Computed values

- BaLaIn₂ [Imm2, no. 44]: r2SCAN net moment 0.00 μB/atom
- Hg₃Ga₂Te₅Br₂ [P1, no. 1]: r²SCAN+rVV10 net moment 0.00 μB/atom
- TlNbO₃ [Fd-3m, no. 227]: r2SCAN net moment 0.00 μB/atom
- Li₂Mg₂Se₃ [R-3m, no. 166]: HSE06+D3 net moment 0.00 μB/atom
- RbCdScTe3 [Cmcm]: PBEsol net moment 0.00 μB/atom
- LuBr₂ [P6₃/mmc, no. 194]: PBE net moment 0.00 μB/atom
- Sr2H2Se [I4/mmm]: r2SCAN net moment 0.00 μB/atom
- U2Hf [P6/mmm]: r2SCAN net moment 0.00 μB/atom
- Bi₂Te₃ [C2/m, no. 12]: r²SCAN+rVV10 net moment 0.00 μB/atom
- PbSb2O6-type SrSb₂O₆: HSE06 net moment 0.00 μB/atom
- antiperovskite Ni₃CdN: r2SCAN net moment 0.00 μB/atom
- TlCuSe [Pnma, no. 62]: r²SCAN+rVV10 net moment 0.00 μB/atom
- AsNTeO7 [C2]: r²SCAN+D4 net moment 0.00 μB/atom
- ordered Cd₀.₅Zn₀.₅S₂C₂N₂ [P1, no. 1]: r2SCAN net moment 0.00 μB/atom
- ThHfTiO₆ [Cm, no. 8]: r2SCAN net moment 0.00 μB/atom
- Nb₇Bi [Im-3m, no. 229]: r2SCAN net moment 0.00 μB/atom
- RbIrSi [P4/nmm]: vdW-DF3-opt2 net moment 0.00 μB/atom
- Ba₅Zr₂O₉ [P2/c, no. 13]: r2SCAN net moment 0.00 μB/atom
- AcPd3H [Pm-3m]: r2SCAN net moment 0.00 μB/atom
- LiTiNi₂ [Fm-3m, no. 225]: PBEsol net moment 0.00 μB/atom
- CsAgCl₂ [Cmcm, no. 63]: r²SCAN+rVV10 net moment 0.00 μB/atom
- ThTe [Fm-3m, no. 225]: r2SCAN net moment 0.00 μB/atom
- K₅V₃F₂₀ [P-1, no. 2]: r²SCAN+rVV10 net moment 0.00 μB/atom
- BaW₂P₂ [I4/mmm, no. 139]: r2SCAN net moment 0.00 μB/atom